First-principles data

O_i point defect near the interface of a-HfO₂ on a-InGa₃Zn₂O₈, site in a-HfO₂ at 0.7 Å from interface no. 1, bound to 1 O in the +2 state and to 2 Hf plus 2 Zn in the -2 state by HISS (remark: one site in one model; not converged with the cell's size; its depth differs with its charge; the same calculation in HSE06 missed its lab check) => transition level above valence band of amorphous InGa3Zn2O8 (+2/+1) 1.85 eV
CoCl₂* scission to CoCl* + Cl* on Si-terminated CoSi₂ (111) precovered by 9.0 Cl nm⁻², slab cell with a surface area of 1.12 nm² by harmonic transition-state theory on optB88-vdW//rev-vdW-DF2 (remark: the same calculation in rev-vdW-DF2 missed its lab check on clean surfaces' barriers; the saddle has no imaginary mode on a rigid slab; the surface itself rearranges; the layer rearranges into a higher form than its reference, and a lower one may exist; may include a further rebuilding of the surface; any barrier to entering the layer is left out; the saddle is mainly another motion than the bond's breaking) => log10 of the reaction probability per collision from the gas (300 °C, if the layer doesn't block it) -4.1
(0001)-oriented β-Si₃N₄ capped with F and NH at respective areal densities of 6.0 and 6.0 per nm², etch step (*N)2(*NH)SiF + HCl(g) → (*N)(*NH)SiClF + *NH (HCl breaking the Si-N back bond (to *N)), A_cell = 1.50 nm² by r2SCAN+rVV10 => length of the new Si-Cl bond in the product 2.10 Å, length of the new N-H bond in the product 1.01 Å
clean Au(111), ordered monolayer of the alcohol C10H5F17O (R-OH → RO* + ½ H2, R = 1H,1H,2H,2H-perfluorodecyl), 3.43 × 10¹⁴ molecules/cm², 1 per cell by BEEF-vdW on rev-vdW-DF2 geometries (remark: not checked against measurements; without the herringbone reconstruction) => reaction energy per molecule (from the uncoated surface and the gas, negative if favourable) 0.31 eV, work function of the uncoated surface 5.37 eV